* monoclinic Gd8AgGa7O24 (space group P21/c): DFT-r2SCAN bulk modulus 183 GPa
* hexagonal SnGeTeS (space group P63mc): DFT-r2SCAN volume 28.5 Å³/atom
* cubic KNa2SbSe3 (space group P213): DFT-HSE06 theoretical band gap 3.03 eV
* orthorhombic BaTm2Se4 (space group Pnma): the Wannier-Mott model (on r2SCAN's masses and permittivity) (remark: by the Wannier-Mott model; 4f levels left out) theoretical binding energy of the exciton that the optical gap counts 0.09 eV
* hexagonal Mn5Ge3B (space group P63/mcm): DFT-r2SCAN formation energy -0.18 eV/atom
* hexagonal Al5C3N (space group P63/mmc), H interstitial defect (H_i): the study of a defect (r2SCAN+rVV10, against HSE06's band edges) defect's formation energy in mid-gap, under the growth that favours it 1.07 eV
* orthorhombic LaLuSe3 (space group Cmcm): DD-r2SCANH with spin-orbit coupling theoretical band gap 1.36 eV
* rhombohedral Mg9Zn2As4Te5 (space group R-3m): DFT-r2SCAN electronic permittivity by r2SCAN 8.94
* rhombohedral CaMgTeSe (space group R3m), (11-26)-oriented surface: r2SCAN+rVV10 surface energy 0.62 J/m2
* tetragonal Sc2Hf2N (space group P4/mmm): DFT-r2SCAN (remark: the magnetic order is undecided) largest atomic moment 0.37 μB, magnetisation 0.00 T, size of the spin polarisation at Fermi level 0.00 %, lead of parallel spins over the best other order -3 meV per magnetic atom
* TiPd4Zn3 (space group Im-3m): DFT-r2SCAN (remark: the magnetic order is undecided) magnetic moment 0.13 μB/atom
* orthorhombic Li2Mo2O7 (lithium dimolybdate) (space group Cmc21): DFT-HSE06 theoretical least direct gap 2.84 eV, theoretical band gap with spin-orbit coupling 2.84 eV
* monoclinic Hf4Te23 (space group C2/m): r2SCAN+D4 formation energy -0.41 eV/atom
* orthorhombic Mg19Cd5Te23 (space group Amm2): r2SCAN+rVV10 energy above competing phases 46 meV/atom
* hexagonal HfTi4N5 (space group P63/mmc): DFT-r2SCAN magnetic moment 0.00 μB/atom
* triclinic CuAl2SiO6 (space group P1): r2SCAN+U (remark: the magnetic order is undecided) largest atomic moment 0.73 μB, magnetisation 0.14 T, lead of parallel spins over the best other order 0.0 meV per magnetic atom
* monoclinic HfGeO4 (hafnium germanate) (space group P21/c): DFT-r2SCAN density 8.01 g/cm³, energy above competing phases 193 meV/atom, cohesive energy 6.24 eV/atom
* monoclinic DyICl2 (space group C2/m): r2SCAN+rVV10 density 4.39 g/cm³, energy above competing phases 28 meV/atom
* tetragonal FeCoAl2 (space group I4/mmm), (100)-oriented surface: DFT-r2SCAN surface energy 2.23 J/m2
* monoclinic Ba2PbWO6 (space group C2/m), (11-2)-oriented surface: DFT-r2SCAN surface energy 0.43 J/m2
* tetragonal NbV2Si (space group P42/mmc), (211)-oriented surface: DFT-r2SCAN surface energy 2.29 J/m2
* monoclinic PbBiCu3O4 (space group P2/c): DFT-HSE06 magnetic moment 0.00 μB/atom
* rhombohedral Hf3ZrC3N (space group R3m): DFT-r2SCAN bulk modulus 249 GPa
* Sn2SeS (space group P21/m), (100) surface: r2SCAN+rVV10 ionization potential 4.55 eV